Calculated properties

Crystal & Space group & System & Functional & Remark & Conduction-band effective mass [m0] \\
\hline
C18H8N4O2 & #12 & under 1 GPa pressure & SG4 & doubtful & 1.49 \\
GeHfO3 & Pm-3m & - & DFT-PBEsol & - & 0.27 \\
C3H5NS2 & P-1 & - & DFT-r2SCAN & - & 3.41 \\
InAl3BP5 & #160 & - & DFT-r2SCAN & - & 0.19 \\
Cs2La2OSe3 & #156 & - & DFT-HSE06 & - & 0.65 \\
C6H7NTe3 & #11 & - & HSE06+D3 & - & 1.36 \\
C32H22CuN8O4S4 & #1 & under 2 GPa pressure & rVV10+SOC & doubtful: the gap is so narrow that the bands may be inverted & 2.37 \\
C24H14N2O2Se2 & #14 & - & mBEEF & doubtful & 5.28 \\
TiW2O8 & #164 & - & LDA+U & - & 0.83 \\
LiBC & #194 & - & DFT-PBEsol & - & 0.18 \\
CsNaLiSb & #11 & - & DFT-PBEsol & - & 0.18 \\
ordered Ta1.5Nb0.5O5 & #8 & +0.8% biaxial strain parallel to (001) & vdW-DF-cx & doubtful & 0.42 \\
LiScZr2O6 & #146 & - & DFT-r2SCAN & - & 2.08 \\
PbClI & #62 & - & LDA (VWN) & - & 0.36 \\
LuAgMo2O8 & #164 & under 5 GPa pressure & DFT-PBEsol & - & 1.74 \\
C22H32S4 & #2 & - & r²SCAN+D3(BJ) & - & 2.50 \\